- a 2-atom Nb cluster on TiN(111), with a full layer of NH in the places of the next N: r²SCAN+rVV10 (remark: an idealized termination; this method missed its lab check; reactions weren't searched for, so a lower one may exist) relative energy of the surface-bond-cleaving geometry versus the lowest-lying intact geometry -1.95 eV
- 5-atom Nb cluster on the β-Si$_{3}$N$_{4}$(10$\bar{1}$0) surface with NH$_{2}$ and NH groups at 4.5 and 4.5 per nm², respectively: r²SCAN+rVV10 (remark: this method missed its lab check; reactions weren't searched for, so a lower one may exist) relative energy of the surface-bond-cleaving geometry versus the lowest-lying intact geometry -2.00 eV
- In_5 cluster on α-cristobalite SiO$_{2}$(101) (2.4 OSiMe3/nm², 2.4 OH/nm²): r²SCAN+rVV10 (remark: this method missed its lab check; reactions weren't searched for, so a lower one may exist) relative energy of the surface-bond-cleaving geometry versus the lowest-lying intact geometry -0.16 eV